Simulation summary

adsorbate-free α-Al2O3(0001), ordered monolayer of the carboxylic acid C19H38O2 (R-COOH → RCOO* + H*, R = octadecyl, H* on a surface anion), 5.11 molecules per nm², 1 per cell by rev-vdW-DF2 (remark: this kind of calculation missed its lab check) → ML thickness (top atom of uncoated substrate to top atom of film, leaving out H) 23.5 Å
(111) face of bare copper, ordered monolayer of the amine C18H39N (R-NH2 → RNH2*, R = octadecyl), 5.21 molecules per nm², 2 per cell by rev-vdW-DF2 (remark: this kind of calculation missed its lab check) → ML thickness (top atom of uncoated substrate to top atom of film, leaving out H) 23.1 Å
(0001) face of bare ruthenium, ordered monolayer of the phosphonic acid C12H27O3P (R-PO(OH)2 → RPO3* + H2, R = dodecyl), 3.17 molecules per nm², 1 per cell by rev-vdW-DF2 (remark: this kind of calculation missed its lab check) → ML thickness (top atom of uncoated substrate to top atom of film, leaving out H) 11.7 Å
TiO2(101) (anatase, clean surface), ordered monolayer of the amine C18H39N (R-NH2 → RNH2*, R = octadecyl), 2.58 molecules per nm², 1 per cell by rev-vdW-DF2 (remark: this kind of calculation missed its lab check) → ML thickness (top atom of uncoated substrate to top atom of film, leaving out H) 11.7 Å